According to a collision-limit estimate on r2SCAN-D4//PBE0-D3(BJ), the gas-phase reaction Hf(MeCp)(OMe)3 → Hf(MeCp)(OMe)2 + OMe (remark: not checked against measurements) has a log10(k∞,max/s⁻¹) at 200 °C of -29.4, a log10(k∞,max/s⁻¹) at 300 °C of -20.8 and a log10(k∞,max/s⁻¹) at 400 °C of -14.8. At the a collision-limit estimate on r2SCAN-D4//PBE0-D3(BJ) level, the gas-phase reaction PH2I → PH2 + I (remark: not checked against measurements) shows a log10(k∞,max/s⁻¹) at 200 °C of -6.4, a log10(k∞,max/s⁻¹) at 300 °C of -2.5 and a log10(k∞,max/s⁻¹) at 400 °C of 0.2. At the a collision-limit estimate on CCSD(T)//PBE0-D3(BJ) level, the gas-phase reaction ZrCl2(OiPr)2 → ZrCl2(OiPr) + OiPr (remark: not checked against measurements) shows a log10(k∞,max/s⁻¹) at 200 °C of -34.8, a log10(k∞,max/s⁻¹) at 300 °C of -25.2 and a log10(k∞,max/s⁻¹) at 400 °C of -18.4. At the a collision-limit estimate on r2SCAN-D4//PBE0-D3(BJ) level, the gas-phase reaction SnMe3(hfac) → SnMe3 + hfac (hfac: hexafluoroacetylacetonato) (remark: not checked against measurements) shows a log10(k∞,max/s⁻¹) at 200 °C of -18.1, a log10(k∞,max/s⁻¹) at 300 °C of -11.4 and a log10(k∞,max/s⁻¹) at 400 °C of -6.7. According to a collision-limit estimate on r2SCAN-D4//PBE0-D3(BJ), the gas-phase reaction HfH(OMe)3 → HfH(OMe)2 + OMe (remark: not checked against measurements) has a log10(k∞,max/s⁻¹) at 200 °C of -35.3, a log10(k∞,max/s⁻¹) at 300 °C of -25.7 and a log10(k∞,max/s⁻¹) at 400 °C of -19.0. According to a collision-limit estimate on r2SCAN-D4//PBE0-D3(BJ), the gas-phase reaction GePh4 → GePh3 + Ph (remark: not checked against measurements) has a log10(k∞,max/s⁻¹) at 200 °C of -17.1, a log10(k∞,max/s⁻¹) at 300 °C of -10.5 and a log10(k∞,max/s⁻¹) at 400 °C of -5.9. At the a collision-limit estimate on r2SCAN-D4//PBE0-D3(BJ) level, the gas-phase reaction [SiF2]2 → 2 SiF2 (remark: not checked against measurements) shows a log10(k∞,max/s⁻¹) at 200 °C of 12.1 and a log10(k∞,max/s⁻¹) at 300 °C of 13.0. According to a collision-limit estimate on ωB97M-V//PBE0-D3(BJ), the gas-phase reaction W(CO)5(N2) → W(CO)5 + N2 (remark: not checked against measurements) has a log10(k∞,max/s⁻¹) at 200 °C of 7.4, a log10(k∞,max/s⁻¹) at 300 °C of 9.2 and a log10(k∞,max/s⁻¹) at 400 °C of 10.4. At the a collision-limit estimate on r2SCAN-D4//PBE0-D3(BJ) level, the gas-phase reaction IrCp(cod) → IrCp + cod (cod: 1,5-cyclooctadiene) (remark: not checked against measurements) shows a log10(k∞,max/s⁻¹) at 200 °C of -33.8, a log10(k∞,max/s⁻¹) at 300 °C of -24.3 and a log10(k∞,max/s⁻¹) at 400 °C of -17.6. According to a collision-limit estimate on ωB97M(2)//PBE0-D3(BJ), the gas-phase reaction Si(NMe2)2 → Si(NMe2) + NMe2 (remark: not checked against measurements) has a log10(k∞,max/s⁻¹) at 200 °C of -19.5, a log10(k∞,max/s⁻¹) at 300 °C of -12.7 and a log10(k∞,max/s⁻¹) at 400 °C of -7.9. At the a collision-limit estimate on ωB97M-V//PBE0-D3(BJ) level, the gas-phase reaction PMe2(iPr) → PMe2 + iPr (remark: not checked against measurements) shows a log10(k∞,max/s⁻¹) at 200 °C of -11.8, a log10(k∞,max/s⁻¹) at 300 °C of -6.2 and a log10(k∞,max/s⁻¹) at 400 °C of -2.3. At the a collision-limit estimate on r2SCAN-D4//PBE0-D3(BJ) level, the gas-phase reaction [ZnH(SH)]2 → 2 ZnH(SH) (remark: not checked against measurements) shows a log10(k∞,max/s⁻¹) at 200 °C of 7.8, a log10(k∞,max/s⁻¹) at 300 °C of 9.6 and a log10(k∞,max/s⁻¹) at 400 °C of 10.7. At the a collision-limit estimate on ωB97M-V//PBE0-D3(BJ) level, the gas-phase reaction Fe(tfac)3 → Fe(tfac)2 + tfac (tfac: trifluoroacetylacetonato) (remark: not checked against measurements; a ground state's spin is unsure) shows a log10(k∞,max/s⁻¹) at 200 °C of -2.6, a log10(k∞,max/s⁻¹) at 300 °C of 1.5 and a log10(k∞,max/s⁻¹) at 400 °C of 4.4. At the a collision-limit estimate on r2SCAN-D4//PBE0-D3(BJ) level, the gas-phase reaction Te(tBu)2 → Te(tBu) + tBu (remark: not checked against measurements; spin-orbit coupling is treated only roughly) shows a log10(k∞,max/s⁻¹) at 200 °C of 2.3, a log10(k∞,max/s⁻¹) at 300 °C of 5.4 and a log10(k∞,max/s⁻¹) at 400 °C of 7.6. At the a collision-limit estimate on CCSD(T)//PBE0-D3(BJ) level, the gas-phase reaction Ir(MeCp)(CO)2 → Ir(MeCp)(CO) + CO (remark: not checked against measurements; a ground state's spin is unsure) shows a log10(k∞,max/s⁻¹) at 200 °C of -12.5, a log10(k∞,max/s⁻¹) at 300 °C of -7.1 and a log10(k∞,max/s⁻¹) at 400 °C of -3.3. According to a collision-limit estimate on ωB97M(2)//PBE0-D3(BJ), the gas-phase reaction BMe2(NEt2) → BMe(NEt2) + Me (remark: not checked against measurements) has a log10(k∞,max/s⁻¹) at 200 °C of -28.8, a log10(k∞,max/s⁻¹) at 300 °C of -20.5 and a log10(k∞,max/s⁻¹) at 400 °C of -14.6.